Computed values

According to B3LYP-D4/C-PCM with no outer waters, aqueous [In(CH5N)(H2O)5]³⁺ (octahedral, singlet, ligand bound by 1 amine N; ligand, in any protonation state: methylamine) has an In–N_amine bond distance of 2.203 Å, a distance from In to the nearest coordinated water oxygen of 2.218 Å and a largest In–Ow bond distance of 2.226 Å.
According to B3LYP-D4/C-PCM with no outer waters, [In(C2H7NO)(H2O)4]³⁺(aq) (octahedral, singlet, ligand bound by 1 alcohol OH and 1 amine N, protonated at coordinated alcohol O; ligand, in any protonation state: ethanolamine) has an In–N_amine bond distance of 2.215 Å, a bond length from In to the ligand's alcohol OH of 2.248 Å, a distance from In to the nearest coordinated water oxygen of 2.195 Å and a largest In–Ow bond distance of 2.222 Å.